first transition state in the aqueous cleavage of the Si-C bond of SiF3-CH3 (a cluster model of a low-k organosilicate) by H3PO4, 3 further explicit waters, etchant at 1 mol/L, associative path; at this point: Si-O forms | ωB97M-V/SMD//B3LYP-D4 | Wiberg bond index (WBI) for the Si-C bond to the departing group 0.83 | q_IAO(central Si) 1.95 e | net atomic charge of the leaving C from IAO population analysis -0.94 e | bond order (Wiberg) of the nascent Si–O bond 0.23
first intermediate in the aqueous cleavage of the Si-C bond of SiF3-CH3 (a cluster model of a low-k organosilicate) by water, 2 further explicit waters, in pure water, associative path; at this point: adduct | ωB97M-V/SMD//B3LYP-D4 | Wiberg bond index (WBI) for the Si-C bond to the departing group 0.80 | q_IAO(central Si) 1.95 e | net atomic charge of the leaving C from IAO population analysis -0.94 e | Wiberg index of the Si–O bond just formed 0.38
the first transition state in the aqueous cleavage of the Si-C bond of Si(OSiH3)2(OH)-CH3 (a cluster model of a low-k organosilicate) by HF, 3 further explicit waters, etchant at 1 mol/L, associative path; at this point: Si-F forms and 2 H transfers | ωB97M-V/SMD//B3LYP-D4 | Wiberg bond index (WBI) for the Si-C bond to the departing group 0.79 | q_IAO(central Si) 1.79 e | net atomic charge of the leaving C from IAO population analysis -0.92 e | bond order (Wiberg) of the nascent Si–F bond 0.30
the intermediate in the aqueous cleavage of the Si-C bond of Si(OH)3-CH2SiH3 (a cluster model of SiC or SiCO) by F⁻, 2 further explicit waters, etchant at 1 mol/L, associative path; at this point: adduct | ωB97M-V/SMD//B3LYP-D4 | Wiberg bond index (WBI) for the Si-C bond to the departing group 0.72 | q_IAO(central Si) 1.82 e | net atomic charge of the leaving C from IAO population analysis -1.12 e | Wiberg index of the Si–F bond just formed 0.44
first intermediate in the aqueous cleavage of the Si-C bond of Si(CH2SiH3)2F-CH2SiH3 (a cluster model of SiC or SiCO) by water, 3 further explicit waters, in pure water, associative path; at this point: adduct | ωB97M-V/SMD//B3LYP-D4 | Wiberg bond index (WBI) for the Si-C bond to the departing group 0.70 | q_IAO(central Si) 1.58 e | net atomic charge of the leaving C from IAO population analysis -1.10 e | Wiberg index of the Si–O bond just formed 0.48
intermediate in the aqueous cleavage of the Si-C bond of Si(OH)3-C2H5 (a cluster model of a low-k film, as made or after a plasma) by OH⁻, 3 further explicit waters, etchant at 1 mol/L, associative path; at this point: adduct | ωB97M-V/SMD//B3LYP-D4 | Wiberg bond index (WBI) for the Si-C bond to the departing group 0.74 | q_IAO(central Si) 1.76 e | net atomic charge of the leaving C from IAO population analysis -0.71 e
intermediate in the aqueous oxidation of the Si-C bond of Si(OH)3-CH2SiH3 (a cluster model of SiC or SiCO) by H2SO5, 3 further explicit waters, etchant at 1 mol/L, its parts already together, multistep oxidation; at this point: adduct | ωB97M-V/SMD//B3LYP-D4 | Wiberg bond index (WBI) for the Si-C bond to the departing group 0.76 | q_IAO(central Si) 1.78 e | net atomic charge of the leaving C from IAO population analysis -1.12 e
first transition state in the aqueous cleavage of the Si-C bond of SiF3-CH3 (a cluster model of a low-k organosilicate) by acid hydrolysis with H3O⁺, 4 further explicit waters, etchant at 1 mol/L, associative path; at this point: Si-O forms and H transfer | ωB97M-V/SMD//B3LYP-D4 | Wiberg bond index (WBI) for the Si-C bond to the departing group 0.81 | q_IAO(central Si) 1.93 e | net atomic charge of the leaving C from IAO population analysis -0.94 e | bond order (Wiberg) of the nascent Si–O bond 0.39
first intermediate in the aqueous cleavage of the Si-C bond of Si(NH2)3-CH2SiH3 (a cluster model of SiCN) by water, 3 further explicit waters, in pure water, associative path; at this point: adduct | ωB97M-V/SMD//B3LYP-D4 | Wiberg bond index (WBI) for the Si-C bond to the departing group 0.76 | q_IAO(central Si) 1.66 e | net atomic charge of the leaving C from IAO population analysis -1.09 e | Wiberg index of the Si–O bond just formed 0.58
the second transition state in the aqueous cleavage of the Si-C bond of Si(OH)3-CH2SiH3 (a cluster model of SiC or SiCO) by two HF, 3 further explicit waters, etchant at 1 mol/L, its parts already together, associative path; at this point: Si-C breaks and H transfer | ωB97M-V/SMD//B3LYP-D4 | Wiberg bond index (WBI) for the Si-C bond to the departing group 0.42 | q_IAO(central Si) 1.88 e | net atomic charge of the leaving C from IAO population analysis -1.14 e
intermediate in the aqueous cleavage of the Si-C bond of Si(CH3)3-CH3 (a cluster model of a low-k organosilicate) by water, 3 further explicit waters, in pure water, dissociative path; at this point: with the bond broken and nothing in its place | ωB97M-V/SMD//B3LYP-D4 | Wiberg bond index (WBI) for the Si-C bond to the departing group 0.15 | q_IAO(central Si) 1.56 e | net atomic charge of the leaving C from IAO population analysis -0.63 e
second transition state in the aqueous cleavage of the Si-C bond of Si(OH)3-CH2SiH3 (a cluster model of SiC or SiCO) by acid hydrolysis with H3O⁺, 4 further explicit waters, etchant at 1 mol/L, direct path with no adduct; at this point: Si-O forms, Si-C breaks and H transfer | ωB97M-V/SMD//B3LYP-D4 | Wiberg bond index (WBI) for the Si-C bond to the departing group 0.22 | q_IAO(central Si) 1.95 e | net atomic charge of the leaving C from IAO population analysis -0.96 e | bond order (Wiberg) of the nascent Si–O bond 0.05
the second intermediate in the aqueous cleavage of the Si-C bond of SiF3-CH3 (a cluster model of a low-k organosilicate) by water, 2 further explicit waters, in pure water, associative path; at this point: adduct | ωB97M-V/SMD//B3LYP-D4 | Wiberg bond index (WBI) for the Si-C bond to the departing group 0.78 | q_IAO(central Si) 1.92 e | net atomic charge of the leaving C from IAO population analysis -0.94 e | Wiberg index of the Si–O bond just formed 0.64
second transition state in the aqueous oxidation of the Si-C bond of Si(OSiH3)3-CH3 (a cluster model of a low-k organosilicate) by peracetic acid, 3 further explicit waters, etchant at 1 mol/L, multistep oxidation; at this point: C-O forms, Si-C breaks, O-O breaks and H transfer | ωB97M-V/SMD//B3LYP-D4 (remark: probably too high, as this functional overestimates saddles with a long O-O bond) | Wiberg bond index (WBI) for the Si-C bond to the departing group 0.51 | q_IAO(central Si) 1.79 e | net atomic charge of the leaving C from IAO population analysis -0.78 e
intermediate in the aqueous cleavage of the Si-C bond of Si(OH)3-CH3 (a cluster model of a low-k organosilicate) by NH2O⁻, 3 further explicit waters, etchant at 1 mol/L, associative path; at this point: adduct | ωB97M-V/SMD//B3LYP-D4 | Wiberg bond index (WBI) for the Si-C bond to the departing group 0.74 | q_IAO(central Si) 1.76 e | net atomic charge of the leaving C from IAO population analysis -0.93 e
second intermediate in the aqueous cleavage of the Si-C bond of SiF3-CH2SiH3 (a cluster model of SiC or SiCO) by HF2⁻, 3 further explicit waters, etchant at 1 mol/L, associative path; at this point: adduct | ωB97M-V/SMD//B3LYP-D4 | Wiberg bond index (WBI) for the Si-C bond to the departing group 0.67 | q_IAO(central Si) 1.91 e | net atomic charge of the leaving C from IAO population analysis -1.11 e
the intermediate in the aqueous oxidation of the Si-C bond of Si(OSiH3)3-CH3 (a cluster model of a low-k organosilicate) by peracetic acid, 3 further explicit waters, etchant at 1 mol/L, multistep oxidation; at this point: adduct | ωB97M-V/SMD//B3LYP-D4 | Wiberg bond index (WBI) for the Si-C bond to the departing group 0.79 | q_IAO(central Si) 1.76 e | net atomic charge of the leaving C from IAO population analysis -0.91 e
intermediate in the aqueous cleavage of the Si-C bond of Si(CH2SiH3)F2-CH2SiH3 (a cluster model of SiC or SiCO) by F⁻, 3 further explicit waters, etchant at 1 mol/L, associative path; at this point: adduct | ωB97M-V/SMD//B3LYP-D4 | Wiberg bond index (WBI) for the Si-C bond to the departing group 0.78 | q_IAO(central Si) 1.78 e | net atomic charge of the leaving C from IAO population analysis -1.10 e
second transition state in the aqueous cleavage of the Si-C bond of Si(CH2SiH3)2(OH)-CH2SiH3 (a cluster model of SiC or SiCO) by OH⁻, 3 further explicit waters, etchant at 1 mol/L, associative path; at this point: Si-C breaks and H transfer | ωB97M-V/SMD//B3LYP-D4 | Wiberg bond index (WBI) for the Si-C bond to the departing group 0.22 | q_IAO(central Si) 1.64 e | net atomic charge of the leaving C from IAO population analysis -1.20 e
intermediate in the aqueous cleavage of the Si-C bond of Si(OH)2F-CH2SiH3 (a cluster model of SiC or SiCO) by acid hydrolysis with H3O⁺, 3 further explicit waters, etchant at 1 mol/L, direct path with no adduct; at this point: with the bond whole | ωB97M-V/SMD//B3LYP-D4 | Wiberg bond index (WBI) for the Si-C bond to the departing group 0.46 | q_IAO(central Si) 2.00 e | net atomic charge of the leaving C from IAO population analysis -1.05 e
aqueous Si(OH)2-CH2 in the ring Si(OH)2CH2(SiH2CH2)2, starting structure, before any attack on the bond at the dash | ωB97M-V/SMD//B3LYP-D4 | Wiberg bond index (WBI) for the Si-C bond to the departing group 0.81 | q_IAO(central Si) 1.73 e | net atomic charge of the leaving C from IAO population analysis -1.12 e | HOMO energy -10.060 eV | E_LUMO (possibly a diffuse state) 0.828 eV
second transition state in the aqueous cleavage of the Si-C bond of SiF3-CH(SiH3)2 (a cluster model of SiC or SiCO) by OH⁻, 3 further explicit waters, etchant at 1 mol/L, associative path; at this point: Si-C breaks | ωB97M-V/SMD//B3LYP-D4 | Wiberg bond index (WBI) for the Si-C bond to the departing group 0.08 | q_IAO(central Si) 2.08 e | net atomic charge of the leaving C from IAO population analysis -1.38 e
transition state in the aqueous cleavage of the Si-C bond of Si(CH2SiH3)2F-CH2SiH3 (a cluster model of SiC or SiCO) by HF2⁻, 3 further explicit waters, etchant at 1 mol/L, direct path with no adduct; at this point: Si-F forms, Si-C breaks and H transfer | ωB97M-V/SMD//B3LYP-D4 | Wiberg bond index (WBI) for the Si-C bond to the departing group 0.49 | q_IAO(central Si) 1.68 e | net atomic charge of the leaving C from IAO population analysis -1.05 e | bond order (Wiberg) of the nascent Si–F bond 0.42